a-HfO₂ slab with 6.7 surface OH per nm², reaction [C5H7O2]* + Ru(EtCp)2 → EtCp* + [C5H7O2]Ru(EtCp)* (Ru(EtCp)2 = bis(ethylcyclopentadienyl)ruthenium) at a full inhibitor layer of acetylacetone (enol) (bound by Hacac + OH* → C5H7O2* + H2O; 3.3 per nm²), supercell area of 1.19 nm²
functional: ωB97M-V//r2SCAN+rVV10
remark: not checked against measurements; from a constrained structure, not a true saddle; one patch of a glass that a learned potential made
transition-state level, with the zero of energy at the separated reactants: 4.01 eV

amorphous Al2O3 with 7.2 OH per nm², reaction O-[C3H9Si]* + Mo(MeCp)(CO)2(NO) → O-Mo(CO)2(NO)* + [C3H9Si]MeCp (Mo(MeCp)(CO)2(NO) = dicarbonyl(methylcyclopentadienyl)(nitrosyl)molybdenum) at a full inhibitor layer of (dimethylamino)trimethylsilane (bound by SiMe3(NMe2) + H* → SiC3H9* + C2H7N; 2.7 per nm²), less one molecule per cell,, 1.11 nm² cell
functional: HSE06-D3(BJ)//r2SCAN+rVV10
remark: not checked against measurements; one patch of a glass that a learned potential made; the slab has a lower form
transition-state level, with the zero of energy at the separated reactants: 2.36 eV
barrier height measured from the adsorbed state: 3.28 eV
reaction energy from the separated reactants to the adsorbed products: 1.39 eV
reaction energy from the separated reactants to the separated products: 1.89 eV

amorphous Si₃N₄ with surface densities of 4.3 NH₂ and 4.3 NH per nm², reaction [C4H10N]H* + Ru(EtCp)2 → [C4H10N]Ru(EtCp)* + EtCpH (Ru(EtCp)2 = bis(ethylcyclopentadienyl)ruthenium) at a full inhibitor layer of butylamine (bound by BuNH2 → C4H11N*; 1.7 per nm²), supercell area of 1.16 nm²
functional: r2SCAN+rVV10
remark: not checked against measurements; a spectator ligand has slipped on or left its metal; an unconfirmed saddle; its edge-sharing tetrahedra may be unusually reactive; one patch of a glass that a learned potential made; other bonds change too; the slab has a lower form
transition-state level, with the zero of energy at the separated reactants: 2.41 eV
barrier height measured from the adsorbed state: 3.52 eV

Ru(0001) (clean surface), reaction HfCp2Me2 → C12H15Hf* + H* (by C-H scission; HfCp2Me2 = bis(cyclopentadienyl)dimethylhafnium) at a full inhibitor layer of pyridine (bound by pyridine → pyridine*; 2.5 per nm²), less one molecule per cell,, supercell area of 1.57 nm²
functional: rev-vdW-DF2//r2SCAN+rVV10
remark: not checked against measurements
transition-state level, with the zero of energy at the separated reactants: -0.85 eV
barrier height measured from the adsorbed state: 0.48 eV
ETS(inhibited) − ETS(uninhibited), each at its best site: 0.19 eV
reaction energy from the separated reactants to the adsorbed products: -1.73 eV